Relaxed structures from a DFT study of N on P's site next to Si on In's site in InP (F-43m)

They can include metastable forms, forms that only their symmetry keeps from distorting, and reference structures, such as a clean host or a free molecule. Many lattices were held, and may come from another functional. Learned potentials proposed many of the starting structures, and made any amorphous part.

A supercell with the defect (107 In, 1 N, 107 P and 1 Si atoms, charge +1), relaxed in r2SCAN:
216
Lattice="0 0 17.7201 0 17.7203 0 -17.7203 0 0" pbc="T T T"
In -11.813 0 -0.001
In -8.847 2.946 0.006
In -2.941 2.915 0.012
In -11.824 5.897 0.009
In -5.899 5.893 0.006
In -0.006 5.905 0.005
In -14.773 8.873 0.007
In -8.85 8.87 0.009
In -2.954 8.859 0
In -11.827 11.819 0.007
In -0.017 11.864 0.038
In -14.817 14.783 0.038
In -8.859 14.772 0.005
In -5.869 17.708 0.012
In -2.723 14.858 0.23
In -0.091 17.49 0.23
P -16.303 1.427 1.482
P -4.304 1.35 1.508
P -10.339 1.473 1.478
P -13.316 4.404 1.473
P -7.343 4.39 1.492
P -1.478 4.424 1.475
P -16.245 7.383 1.475
P -10.348 7.394 1.485
P -4.427 7.385 1.478
P -1.476 10.342 1.478
P -13.362 10.408 1.493
P -7.357 10.363 1.473
P -10.337 13.291 1.474
P -4.38 13.349 1.481
P -13.295 16.242 1.477
P -7.378 16.245 1.475
P -16.487 13.533 1.608
N -1.247 16.013 1.707
Si -0.214 14.981 2.74
In -5.836 2.882 2.947
In -14.771 5.904 2.948
In -8.847 5.893 2.947
In -2.949 5.905 2.948
In -11.848 8.894 2.945
In -0.009 8.851 2.945
In -8.858 11.817 2.948
In -2.915 11.864 2.937
In -11.805 14.775 2.945
In -2.723 17.49 2.863
In -14.817 17.682 2.937
In -8.859 17.716 2.947
In -11.839 2.929 2.952
In -17.717 2.964 2.956
In -5.883 8.885 2.952
In -14.868 11.914 2.958
In -5.918 14.764 2.956
P -1.345 13.533 4.187
P -16.486 16.112 4.187
P -13.332 1.435 4.419
P -1.472 1.427 4.371
P -7.374 1.468 4.419
P -16.242 4.429 4.432
P -10.348 4.418 4.418
P -4.422 4.42 4.419
P -13.301 7.392 4.422
P -7.371 7.395 4.418
P -1.479 7.383 4.429
P -10.346 10.347 4.422
P -16.265 10.355 4.409
P -4.389 10.379 4.419
P -13.308 13.311 4.409
P -7.383 13.289 4.431
P -10.337 16.246 4.428
P -4.381 16.238 4.371
In -17.716 11.915 5.806
In -14.868 14.762 5.806
In -5.873 0.001 5.871
In -14.771 2.942 5.902
In -8.858 2.948 5.897
In -2.955 2.919 5.871
In -11.818 5.908 5.897
In -5.902 5.904 5.896
In -0.005 5.904 5.903
In -14.778 8.875 5.896
In -8.862 8.864 5.897
In -2.946 8.873 5.901
In -11.829 11.823 5.896
In -5.896 11.818 5.902
In -8.858 14.772 5.903
In -2.915 14.783 5.857
In -11.826 17.713 5.901
In -0.016 17.681 5.856
P -16.254 1.435 7.341
P -1.461 10.408 7.312
P -4.389 13.301 7.341
P -13.361 16.227 7.312
P -10.34 1.466 7.375
P -4.424 1.47 7.376
P -13.296 4.425 7.377
P -7.381 4.428 7.378
P -1.48 4.403 7.357
P -16.252 7.392 7.373
P -10.338 7.385 7.378
P -4.42 7.387 7.375
P -13.298 10.344 7.376
P -7.379 10.343 7.377
P -16.265 13.311 7.365
P -10.346 13.298 7.373
P -7.357 16.247 7.357
P -1.475 16.242 7.378
In -0.001 2.929 8.834
In -2.945 5.896 8.85
In -0.009 8.894 8.826
In -14.777 11.823 8.845
In -2.946 11.819 8.847
In -11.848 14.775 8.826
In -5.883 14.768 8.835
In -14.772 17.713 8.848
In -2.954 0 8.861
In -11.815 2.948 8.858
In -5.903 2.949 8.858
In -14.776 5.908 8.856
In -8.86 5.906 8.858
In -11.817 8.863 8.857
In -5.902 8.862 8.858
In -8.862 11.823 8.856
In -0.008 14.775 8.869
In -8.85 17.711 8.85
P -13.298 1.467 10.333
P -7.377 1.467 10.34
P -1.475 1.473 10.335
P -16.256 4.417 10.325
P -10.337 4.426 10.337
P -4.421 4.423 10.34
P -13.296 7.385 10.335
P -7.379 7.383 10.337
P -1.469 7.394 10.325
P -16.252 10.347 10.328
P -10.338 10.342 10.335
P -4.42 10.345 10.333
P -13.301 13.298 10.328
P -7.371 13.302 10.325
P -1.479 13.292 10.337
P -16.245 16.246 10.337
P -10.348 16.235 10.326
P -4.427 16.242 10.335
In -14.777 2.948 11.816
In -8.857 2.947 11.815
In -2.947 2.945 11.827
In -11.815 5.907 11.813
In -5.901 5.904 11.815
In -0.006 5.893 11.827
In -14.777 8.864 11.811
In -8.86 8.862 11.813
In -2.945 8.87 11.823
In -11.818 11.822 11.812
In -5.902 11.823 11.816
In -0.005 11.817 11.816
In -14.771 14.772 11.816
In -8.847 14.772 11.827
In -2.949 14.773 11.815
In -11.823 17.711 11.824
In -5.899 17.714 11.827
In -0.006 17.716 11.815
P -16.255 1.468 13.3
P -10.333 1.467 13.296
P -4.413 1.459 13.313
P -13.295 4.428 13.292
P -7.377 4.424 13.296
P -1.461 4.389 13.33
P -16.256 7.395 13.302
P -10.337 7.383 13.294
P -4.42 7.38 13.296
P -13.297 10.342 13.295
P -7.381 10.342 13.292
P -1.48 10.363 13.316
P -16.242 13.289 13.291
P -10.348 13.301 13.302
P -4.422 13.301 13.3
P -13.316 16.247 13.317
P -7.343 16.228 13.33
P -1.478 16.245 13.296
In -14.802 0.002 14.801
In -11.814 2.95 14.77
In -5.899 2.945 14.775
In -0.006 2.882 14.838
In -14.777 5.904 14.772
In -8.858 5.904 14.772
In -2.947 5.893 14.775
In -11.815 8.862 14.772
In -5.903 8.861 14.77
In -0.001 8.885 14.791
In -14.772 11.818 14.778
In -8.857 11.823 14.772
In -2.955 11.849 14.801
In -17.717 14.764 14.756
In -11.839 14.767 14.791
In -5.836 14.773 14.838
In -8.847 17.714 14.775
In -2.941 17.708 14.805
P -13.298 1.471 16.249
P -1.475 7.385 16.247
P -4.424 10.344 16.249
P -10.339 16.242 16.246
P -7.361 1.459 16.261
P -16.255 4.42 16.252
P -10.333 4.424 16.253
P -4.413 4.407 16.261
P -13.299 7.387 16.254
P -7.377 7.38 16.253
P -10.341 10.345 16.253
P -16.255 10.379 16.285
P -13.333 13.301 16.285
P -7.374 13.301 16.252
P -1.472 13.35 16.293
P -16.303 16.239 16.293
P -1.445 1.35 16.37
P -4.304 16.211 16.37
In -14.802 2.919 17.718
In -5.873 11.849 17.718
